First-principles data

Formula, System, Functional, Remark, Result
the (20-21)[1-210] symmetric tilt grain boundary in hcp Re, -, LAK + Landauer transport, the same calculation in r2SCAN missed its lab check, area-specific resistance 1.01 fΩ m²; average reflection probability R 51.7 %; specific Landauer conductance (per unit area) 0.5112 ×10¹⁵ S/m²
the C11b MoSi2(110) / 7 atomic planes of N-terminated rock-salt TiN(111) / C11b MoSi2(110) junction, "listed from the bottom up, matched at 3:7:3 surface cells, strained by up to 0.8%, each crystal's close-packed rows turned from the last one's by 19° then 19°", r²SCAN + Landauer transport, "this method missed its lab check on sharp joins of pure metals; an idealized interface; sensitive to the cell, as the crystal has few channels", area-specific resistance 13.8 fΩ m²; average reflection probability R 61.2 %; specific Landauer conductance (per unit area) 0.04425 ×10¹⁵ S/m²
the asymmetric 61.9° grain boundary (1 -5 5)/(-7 -1 1) (Σ17) in fluorite AuAl2, -, r²SCAN + Landauer transport, this method missed its lab check on pure metals' clean boundaries, area-specific resistance 1.29 fΩ m²; 1 − T̄ for electrons incident from the (1 -5 5) grain (T̄ = mean transmission probability) 48.3 %; 1 − T̄ for electrons incident from the (-7 -1 1) grain (T̄ = mean transmission probability) 49.0 %; specific Landauer conductance (per unit area) 0.3764 ×10¹⁵ S/m²
metal-to-metal interface of fcc Cu(111) with an interfacial B dose of 3 × 10¹⁴ at/cm², "sequence from the lowest layer up, close-packed rows parallel, top and bottom leads aligned", LAK + Landauer transport, the same calculation in r2SCAN missed its lab check on sharp joins of pure metals; an idealized interface, area-specific resistance 0.207 fΩ m²; average reflection probability R 18.8 %; specific Landauer conductance (per unit area) 0.9080 ×10¹⁵ S/m²